DFT results

Compound, Space group, System, Functional, Remark, Surface energy γ [J/m²], expt.
Nb4CoSi (niobium cobalt silicide), P4/mcc, "(101)-oriented surface, 5.8 Å film", PBEsol, -, 2.7, -
GeSi2N4, P21/m, "(010) surface, 4.5 Å film", PBE, -, 2.5, -
SiO2, Pna21, "(100) surface, 12.7 Å film", PBE+D3(BJ), doubtful: it includes the strain energy of another functional's geometry, 2.1, SiO2 (phase not stated): mean surface energy 0.287 J/m²
L12 AuAg3, Pm-3m, "(111)-oriented surface, 9.4 Å film", EAM (force field), -, 0.9, -
Li2IrGa, F-43m, "(110) surface, 10.5 Å film", PBE, doubtful: it includes the strain energy of another functional's geometry, 1.1, -
Pt2Pd4GeSi2, Amm2, "(110)-oriented surface, 6.9 Å film", SevenNet-l3i5 (machine-learned potential), -, 1.2, -
Lu, P6_3/mmc, "(0001)-oriented surface, 16.1 Å film", PBEsol, -, 1.3, -
HfZr intermetallic, P-6m2, "(11-20)-oriented surface, 16.1 Å film", PBE, -, 1.7, -
Fe2ZrSi2 (iron zirconium silicide), I4/mmm, "(100)-oriented surface, 5.7 Å film", PBE, doubtful: it includes the strain energy of another functional's geometry, 2.6, -
In3PAs2, C222_1, "(110)-oriented surface, 17.1 Å film", PBEsol, -, 0.8, -
CoNi2Si6, I4/mmm, "(100) surface, 5.7 Å film", PET-OMat-S (machine-learned potential), -, 1.5, -
TiTaRuCo intermetallic, P4mm, "(110)-oriented surface, 4.3 Å film", CHGNet 0.3.0 (machine-learned potential), -, 1.2, -